| Formula | Case | Theory | Remark | IR intensity per cell with the field normal to the surface [km/mol] |
|---|---|---|---|---|
| alpha-cristobalite SiO₂ (101) surface carrying 4.9 × 10¹⁴ single silanols/cm² | band of the C-N stretch of N bonded to C and Mo (mixed with the rock of CH3 bonded to C; skeletal bend at C bonded to three C and N; the lower in wavenumber of 2 such; one mode per cell) at the reacting site after the step O-H* + Mo(NtBu)2(NMe2)2 → O-Mo(NtBu)2(NMe2)* + HNMe2, 1.6 nm² cell | GGA-PBEsol | not checked against measurements; the product may have lower forms | 0.1 |
| Si(100)-(2×1):H,NH₂ (one of each per dimer, NH₂ at the same end of every dimer in a row) | band of the rock of NH2 bonded to Hf and Si (mixed with the twist of NH2 bonded to Hf and Si; one mode per cell) at the reacting site after the step N-H* + Hf(NEtMe)4 → N-Hf(NEtMe)3* + HNEtMe, 1.2 nm² cell | r²SCAN+rVV10 | not checked against measurements; the product may have lower forms | 1.8 |
| β-Si3N4(0001) with 6.0 NH2 and 6.0 NH per nm² | band of the wag of NH2 bonded to Hf and Si (the 3rd highest in wavenumber of 3 such; one mode per cell) at the reacting site before the step N-H* + N-HfCl3* → (N)2HfCl2* + HCl (earlier: HfCl4 binds at N-H and loses Cl as HCl), 1.5 nm² cell | r²SCAN+rVV10 | not checked against measurements; less sure, as it couples to atoms that were held | 13 |